Computed values

W incorporated on the Cr sublattice in Z phase (CrNNb) (1 in 8) was studied in HSE06, where its substitutional energy equals -0.8 eV.
Within OFR2, Nb substituting for Ta in TaIr2 in Pnma (1 in 8) (remark: doubtful: it includes the strain energy of another functional's geometry) is found to have a substitutional energy of 0.2 eV.
Within HSE06, Fe substituting for Ir in Ir2Co3 in I4/mmm (1 in 10) is found to have a maximum local spin moment of 3.477 μ_B.
Within HSE06, the (11-20) surface of CaScCu2Ge2 in P-3m1 (4.2 Å film) is found to have a calculated E_g of 0.0 eV.
Within HSE06, the (110) NbPt₂ surface in Immm (11.4 Å film) is found to have an E_vac − E_F of 4.9 eV.
The (11-20) surface of BaAuSn in P-6m2 (9.8 Å film) was studied in PBEsol, where its mean distance to the closest neighbouring atom equals 2.947 Å, its distance between the top and bottom atomic planes of the slab equals 7.700 Å and its min. internuclear distance equals 2.717 Å.
Cr₂HfN₄V in R3m was studied in PBEsol (remark: doubtful), where its V/N equals 9 Å^3/atom.
Within AM05, Si₂TiV₂W in Pm is found to have a density of electronic states g(E) within roughly 0.4 eV on either side of the Fermi level of 0.732 states/eV per atom.